compound, case, theory, remark, result
α-cristobalite SiO2(101) with 4.9 single silanols per nm², "C atom (in C7H12HfN; bonded to 3 H and N; C-N 1.45 Å) of the adsorbed product of the step O-Hf(C5H5)(NMe2)2* + H2 → O-HfH(C5H5)(NMe2)* + HNMe2 (earlier: HfCp(NMe2)3 binds at O-H and loses NMe2 as HNMe2), coverage 0.61 per nm²", r2SCAN+rVV10, the product may have lower forms, C-H bond length (min) 1.09 angstrom; maximum bond distance r_max(C–H) 1.10 angstrom; height h above the top non-H atom of the adsorbate-free slab 1.5 angstrom
bare Ru(0001), "C atom (bonded to 2 H, N and C; one of 2 alike) of intact adsorbed SiMe3(NEt2), coverage 0.99 per nm²", r2SCAN+rVV10, -, C-H bond length (min) 1.10 angstrom; maximum bond distance r_max(C–H) 1.11 angstrom; d(C–N) 1.49 angstrom; d(C–C) 1.51 angstrom; height h above the top non-H atom of the adsorbate-free slab 3.0 angstrom